fluorinated bixbyite In2O3(111), with 3.4 F per nm², reaction In(NMe2)* + F* + Ga(NMe2)3(g) → In(NMe2)2* + GaF(NMe2)2(g) at a top In atom (originally bonded to 3 O and 3 F), 1.78 nm² cell
functional: RPBE//r2SCAN+rVV10
remark: not checked against measurements; a state may be metastable
reaction energy of the ligand's uptake: 0.88 eV

zircon-type HfSiO$_4$, aluminum-on-silicon substitution, charge 0, spin 1/2, about Cs symmetry, nucleus: Hf with 8 O at 2.05 to 2.29 Å, 2.2 Å from the atom with the most spin
functional: HSE
remark: a lower, rearranged state exists; the isotropic part lacks core polarization
isotropic ¹⁷⁷Hf hyperfine coupling a: -14.3 MHz
axial ¹⁷⁷Hf hyperfine coupling b (A∥ = a + 2b): -0.83 MHz

dimerized Si(100)-(2×1) surface saturated with one Cl atom per dimer atom, reaction Ru(dmbd)(CO)3 → Ru(dmbd)(CO)2* + CO (Ru(dmbd)(CO)3 = tricarbonyl(2,3-dimethylbutadiene)ruthenium), 1.18 nm² supercell, gas pressure 10 Pa
functional: transition-state theory on rev-vdW-DF2//r2SCAN+rVV10
remark: this method missed its lab check on sticking probabilities; the saddle may be that of another motion
log10 of the net rate per site in s⁻¹, ignoring competing reactions (150 °C): -16.6
log10 of the net rate per site in s⁻¹, ignoring competing reactions (250 °C): -13.4
log10 of the net rate per site in s⁻¹, ignoring competing reactions (350 °C): -11.2
log10 of the net rate per site in s⁻¹, ignoring competing reactions (450 °C): -9.6

reaction H$_3$PO$_4$ + GaCl$_2$(SbH$_2$)(H$_2$O) → P(O)(OH)$_2$(OGaCl$_2$(H$_2$O)) + SbH$_3$ in aqueous solution, pure water as a continuum only, non-dissociated solutes at 1 mol/L
functional: ωB97M-V/C-PCM//B3LYP-D4
remark: checked against only a few measurements
Gibbs energy of reaction at 25 °C: -25.6 kJ/mol

clean (110) surface of molybdenum, reaction [CH3O3S]* + MoCl5 → Cl* + [CH3O3S]MoCl4* at a full inhibitor layer of methanesulfonic acid (bound by MeSO3H → CH3SO3* + ½ H2; 5.9 per nm²), supercell area of 1.54 nm²
functional: optB88-vdW//r2SCAN+rVV10
remark: not checked against measurements
reaction energy (from the separated reactants to the adsorbed products): -0.15 eV

gas-phase dissociative ionization e⁻ + GaH2(OtBu) → GaH2⁺ + OtBu + 2 e⁻
functional: r2SCAN-D4//ωB97X-D3(BJ)
remark: not checked against measurements
thermochemical threshold energy at 0 K: 11.04 eV

Ti(NEt2)4 adsorbed on hydroxylated α-Al2O3(0001), with 15.3 bridging OH per nm², coverage 0.73 per nm², intact
functional: r2SCAN+rVV10
deformation energy of the surface: 0.02 eV
deformation energy of the adsorbate: 0.14 eV
interaction energy of the deformed adsorbate and surface: -1.33 eV
nonlocal dispersion term of the adsorption energy: -0.92 eV

Cl dissociation step SiCl$_2$N(C(CH$_3$)(NCH(CH$_3$)$_2$))(CH(CH$_3$)$_2$)(ad) → SiClN(C(CH$_3$)(NCH(CH$_3$)$_2$))(CH(CH$_3$)$_2$)(ad) + Cl(ad) on the Ni/Si-terminated NiSi(111) slab
functional: harmonic transition-state theory on RPBE//rev-vdW-DF2
remark: the barrier may be too low, as DFT didn't follow the whole path
log10 of the forward rate constant in s⁻¹ (200 °C): 8.0
log10 of the forward rate constant in s⁻¹ (300 °C): 8.8
log10 of the forward rate constant in s⁻¹ (400 °C): 9.3

amorphous 2:1:3 indium-gallium-zinc oxide, O vacancy (charge +1; the missing O was bonded to 1 Ga and 2 Zn; nearest metals Ga at 1.7 Å, Zn at 2.0 Å, Zn at 2.1 Å, Zn at 3.0 Å and Ga at 3.5 Å)
functional: HSE06 on r2SCAN geometries
remark: not checked against measurements; a learned potential made the glass; this form is never the stable one in HSE06
standard deviation of the whole ESR pattern from In, Ga and H hyperfine splittings: 82.3 mT
standard deviation of the whole ESR pattern from In, Ga and H hyperfine splittings (without the nucleus that adds most): 11.2 mT
participation ratio of the spin (as a share of a cell of about 160 atoms): 0.033

initially bare Al(100), after adsorbing 6.3 H per nm², 1.27 nm² cell
functional: r2SCAN+rVV10
remark: from a provisional projection
mean H-Al ICOHP (added H bonded to 2 Al): -3.19 eV
mean H-Al bond order ICOBI (added H bonded to 2 Al): 0.40

amorphous SiO$_2$ with 4.1 OH per 100 Å² of surface, reaction O-H* + Hf(MeCp)2Me(OMe) → O-Hf(MeCp)2Me* + MeOH (Hf(MeCp)2Me(OMe) = methoxo(methyl)bis(methylcyclopentadienyl)hafnium) at a full inhibitor layer of trimethoxy(propyl)silane (bound by Si(nPr)(OMe)3 + H* → SiC5H13O2* + CH4O; 2.8 per nm²), less one molecule per cell,, 1.45 nm² supercell, gas pressure 10 Pa
functional: transition-state theory on r2SCAN+rVV10
remark: not checked against measurements; a spectator ligand has slipped on or left its metal; one patch of a glass that a learned potential made; the slab has a lower form; with estimated vibrations
log10 of the reverse rate constant in s⁻¹ (250 °C): 11.0

amorphous InGaZnO4 (cooled at 270 K/ps), O atom (bonded to 2 In, 1 Ga and 1 Zn; 3.66 Å from the defect) at an O vacancy (charge 0; the missing O was bonded to 2 In and 1 Ga; nearest metals In at 1.7 Å, In at 1.8 Å, Ga at 2.4 Å, Ga at 3.5 Å and In at 3.7 Å)
functional: r²SCAN
remark: not checked against measurements; a learned potential made the glass; includes a lasting rearrangement of the glass; with the core hole its sign may differ
initial-state O 1s binding-energy shift (relative to its element's mean in the defect-free film): 0.14 eV
initial-state O 1s binding-energy shift (relative to the same atom without the defect): -0.11 eV